Calculated properties

[at 0 K, r2SCAN+rVV10] Zn3MoN4 in Pmn21: largest component of the clamped Pockels tensor = 1.92 pm/V, largest product of refractive index cubed and clamped Pockels coefficient = 37.3 pm/V, maximum clamped electro-optic figure of merit n³r/ε (ε along the field) = 2.76 pm/V
[at 0 K, r2SCAN+rVV10] AgO6TaW in Ima2: largest component of the clamped Pockels tensor = 30.59 pm/V, largest product of refractive index cubed and clamped Pockels coefficient = 309.9 pm/V, maximum clamped electro-optic figure of merit n³r/ε (ε along the field) = 5.00 pm/V
[at 0 K, r2SCAN+rVV10] Mg3Te4Zn in I-42m: largest component of the clamped Pockels tensor = 2.30 pm/V, largest product of refractive index cubed and clamped Pockels coefficient = 30.1 pm/V, maximum clamped electro-optic figure of merit n³r/ε (ε along the field) = 3.80 pm/V
[at 0 K, r2SCAN] B2KO6Ta in Pmn2_1: largest component of the clamped Pockels tensor = 1.69 pm/V, largest clamped electro-optic figure of merit n³r/ε with ε along the field = 0.79 pm/V, constant-strain EO figure of merit n³r in the most favorable direction = 8.8 pm/V
[at 0 K, r2SCAN] Al2GaN3 in Cm: largest component of the clamped Pockels tensor = 1.65 pm/V, largest clamped electro-optic figure of merit n³r/ε with ε along the field = 1.76 pm/V, constant-strain EO figure of merit n³r in the most favorable direction = 16.7 pm/V
[at 0 K, r2SCAN] Al2Te6Zn3 in C2: largest component of the clamped Pockels tensor = 4.21 pm/V, constant-strain EO figure of merit n³r in the most favorable direction = 85.2 pm/V, largest clamped electro-optic figure of merit n³r/ε with ε along the field = 8.47 pm/V
[at 0 K, r2SCAN] Ag2MgGeS4 in I-4: largest component of the clamped Pockels tensor = 2.95 pm/V, maximum clamped electro-optic figure of merit n³r/ε (ε along the field) = 4.94 pm/V, largest product of refractive index cubed and clamped Pockels coefficient = 40.3 pm/V
[at 0 K, r2SCAN] O12Sb5Tm3 in I-43m: largest component of the clamped Pockels tensor = 2.99 pm/V, largest clamped electro-optic figure of merit n³r/ε with ε along the field = 1.69 pm/V, constant-strain EO figure of merit n³r in the most favorable direction = 30.3 pm/V
[at 0 K, r2SCAN+rVV10] Se3TeZn4 in P-43m: largest component of the clamped Pockels tensor = 2.86 pm/V, constant-strain EO figure of merit n³r in the most favorable direction = 50.8 pm/V, largest clamped electro-optic figure of merit n³r/ε with ε along the field = 5.22 pm/V
[at 0 K, r2SCAN+rVV10] half-Heusler PtSnTi: largest component of the clamped Pockels tensor = 1.56 pm/V, largest product of refractive index cubed and clamped Pockels coefficient = 120.1 pm/V, maximum clamped electro-optic figure of merit n³r/ε (ε along the field) = 5.08 pm/V
[at 0 K, r2SCAN+rVV10] KO6TaW in Ima2: largest component of the clamped Pockels tensor = 28.69 pm/V, largest product of refractive index cubed and clamped Pockels coefficient = 228.8 pm/V, maximum clamped electro-optic figure of merit n³r/ε (ε along the field) = 5.76 pm/V
[at 0 K, the Pockels tensor] white P in P-1: largest component of the clamped Pockels tensor = 0.00 pm/V, maximum clamped electro-optic figure of merit n³r/ε (ε along the field) = 0.00 pm/V, largest product of refractive index cubed and clamped Pockels coefficient = 0.00 pm/V
[at 0 K, r2SCAN] GeSiO4 in P3121: largest component of the clamped Pockels tensor = 0.70 pm/V, constant-strain EO figure of merit n³r in the most favorable direction = 2.97 pm/V, largest clamped electro-optic figure of merit n³r/ε with ε along the field = 0.58 pm/V
[at 0 K, r2SCAN] AgAsO2 in Pna2_1: largest component of the clamped Pockels tensor = 8.75 pm/V, largest product of refractive index cubed and clamped Pockels coefficient = 89.5 pm/V, maximum clamped electro-optic figure of merit n³r/ε (ε along the field) = 5.35 pm/V
[at 0 K, r2SCAN+rVV10] chalcopyrite MgSnAs2 in I-42d: largest component of the clamped Pockels tensor = 4.37 pm/V, largest product of refractive index cubed and clamped Pockels coefficient = 130.0 pm/V, maximum clamped electro-optic figure of merit n³r/ε (ε along the field) = 10.87 pm/V
[at 0 K, r2SCAN+rVV10] PtSnZr in F-43m: largest component of the clamped Pockels tensor = 0.18 pm/V, largest product of refractive index cubed and clamped Pockels coefficient = 10.9 pm/V, maximum clamped electro-optic figure of merit n³r/ε (ε along the field) = 0.562 pm/V
[at 0 K, r2SCAN+rVV10] Be2Nd2O7Si in P-42_1m: largest component of the clamped Pockels tensor = 0.45 pm/V, constant-strain EO figure of merit n³r in the most favorable direction = 2.91 pm/V, maximum clamped electro-optic figure of merit n³r/ε (ε along the field) = 0.29 pm/V
[at 0 K, r2SCAN+rVV10] CdHIS in P6_3mc: largest component of the clamped Pockels tensor = 4.74 pm/V, largest product of refractive index cubed and clamped Pockels coefficient = 39.5 pm/V, maximum clamped electro-optic figure of merit n³r/ε (ε along the field) = 6.87 pm/V
[at 0 K, r2SCAN] chalcopyrite CuGaTe2: largest component of the clamped Pockels tensor = 7.86 pm/V, largest clamped electro-optic figure of merit n³r/ε with ε along the field = 23.17 pm/V, constant-strain EO figure of merit n³r in the most favorable direction = 313.0 pm/V
[at 0 K, r2SCAN+rVV10] AlIn7P8 in F-43m: largest component of the clamped Pockels tensor = 2.34 pm/V, constant-strain EO figure of merit n³r in the most favorable direction = 65.2 pm/V, largest clamped electro-optic figure of merit n³r/ε with ε along the field = 5.43 pm/V
[at 0 K, r2SCAN+rVV10] Cd2P4SiSn in I-4: largest component of the clamped Pockels tensor = 4.26 pm/V, largest product of refractive index cubed and clamped Pockels coefficient = 135.4 pm/V, maximum clamped electro-optic figure of merit n³r/ε (ε along the field) = 10.63 pm/V
[at 0 K, r2SCAN+rVV10] stannite Cu2CdSiTe4 in I-42m: largest component of the clamped Pockels tensor = 7.31 pm/V, largest product of refractive index cubed and clamped Pockels coefficient = 257.3 pm/V, maximum clamped electro-optic figure of merit n³r/ε (ε along the field) = 20.58 pm/V
[at 0 K, r2SCAN] CaGeMg3N4 in Cm: largest component of the clamped Pockels tensor = 4.90 pm/V, maximum clamped electro-optic figure of merit n³r/ε (ε along the field) = 3.58 pm/V, largest product of refractive index cubed and clamped Pockels coefficient = 55.5 pm/V
[at 0 K, r2SCAN+rVV10] Ca2O17P6 in P2_1: largest component of the clamped Pockels tensor = 1.21 pm/V, largest product of refractive index cubed and clamped Pockels coefficient = 5.0 pm/V, maximum clamped electro-optic figure of merit n³r/ε (ε along the field) = 0.70 pm/V
[at 0 K, r2SCAN+rVV10] orthorhombic CdCu2GeS4: largest component of the clamped Pockels tensor = 2.75 pm/V, constant-strain EO figure of merit n³r in the most favorable direction = 63.3 pm/V, largest clamped electro-optic figure of merit n³r/ε with ε along the field = 6.02 pm/V
[at 0 K, r2SCAN+rVV10] Cu2RbTaTe4 in Ama2: largest component of the clamped Pockels tensor = 1.68 pm/V, largest product of refractive index cubed and clamped Pockels coefficient = 29.5 pm/V, maximum clamped electro-optic figure of merit n³r/ε (ε along the field) = 3.44 pm/V
[at 0 K, r2SCAN] Cd2MgTe4Zn in I-4: largest component of the clamped Pockels tensor = 5.09 pm/V, maximum clamped electro-optic figure of merit n³r/ε (ε along the field) = 9.28 pm/V, largest product of refractive index cubed and clamped Pockels coefficient = 90.3 pm/V
[at 0 K, r2SCAN] LiGaS2 in Pna21: largest component of the clamped Pockels tensor = 1.39 pm/V, largest clamped electro-optic figure of merit n³r/ε with ε along the field = 1.82 pm/V, constant-strain EO figure of merit n³r in the most favorable direction = 13.7 pm/V
[at 0 K, r2SCAN+rVV10] chalcopyrite AlCuTe2: largest component of the clamped Pockels tensor = 2.52 pm/V, largest product of refractive index cubed and clamped Pockels coefficient = 63.3 pm/V, maximum clamped electro-optic figure of merit n³r/ε (ε along the field) = 6.29 pm/V
[at 0 K, r2SCAN] CuBS2 in I-42d: largest component of the clamped Pockels tensor = 0.78 pm/V, largest clamped electro-optic figure of merit n³r/ε with ε along the field = 1.86 pm/V, constant-strain EO figure of merit n³r in the most favorable direction = 16.8 pm/V
[at 0 K, r2SCAN] AgAlCdTe3 in Cm: largest component of the clamped Pockels tensor = 7.77 pm/V, maximum clamped electro-optic figure of merit n³r/ε (ε along the field) = 16.34 pm/V, largest product of refractive index cubed and clamped Pockels coefficient = 167.1 pm/V
[at 0 K, r2SCAN+rVV10] Cd2CuGaTe4 in I-4: largest component of the clamped Pockels tensor = 7.48 pm/V, largest product of refractive index cubed and clamped Pockels coefficient = 214.9 pm/V, maximum clamped electro-optic figure of merit n³r/ε (ε along the field) = 17.96 pm/V